Formula & System & Method & Remark & Result \\
\hline
bare Mo(110) & Cl atom (in Cl3Mo; bonded to Mo, and to 3 Mo of the surface) of the adsorbed product of the step MoCl4* → MoCl3* + Cl* (earlier: MoCl5 dissociates at its bond to Cl), coverage 0.89 per nm² & r²SCAN+rVV10 & the product may have lower forms & bond length Cl-Mo 2.56 Å; shortest bond length Cl-Mo (to the surface) 2.54 Å; longest bond length Cl-Mo (to the surface) 2.82 Å; height above the adsorbate-free surface's top heavy atom 2.2 Å \\
bare h-La₂O₃(0001) & Cl atom (in ClMoO2; bonded to Mo) of the adsorbed product of the step MoO2Cl2 → MoO2Cl* + Cl*, at a coverage of 0.83/nm² & r²SCAN+rVV10 & the product may have lower forms & bond length Cl-Mo 2.29 Å; height above the adsorbate-free surface's top heavy atom 4.4 Å \\
pristine β-Ga₂O₃(010) & Cl atom (in ClMoO2; bonded to Mo, and to Ga of the surface) of the adsorbed product of the step MoO2Cl2 → MoO2Cl* + Cl*, at a coverage of 0.73/nm² & r²SCAN+rVV10 & the surface is metastable, as it has a lower form; the product may have lower forms & bond length Cl-Mo 2.63 Å; bond length Cl-Ga (to the surface) 2.26 Å; height above the adsorbate-free surface's top heavy atom 2.1 Å \\
TiSi₂(001) (Strukturbericht C54, clean surface) & Cl atom (bonded to Mo, and to Ti of the surface; one of 2 alike) of intact adsorbed MoO2Cl2, at a coverage of 0.64/nm² & r²SCAN+rVV10 & the thin slab distorts; the surface is metastable, as it has a lower form; partly dissociated, with a bond stretched by over 18%; at best metastable, as a reacted form is lower & bond length Cl-Mo 2.68 Å; bond length Cl-Ti (to the surface) 2.68 Å; height above the adsorbate-free surface's top heavy atom 2.3 Å \\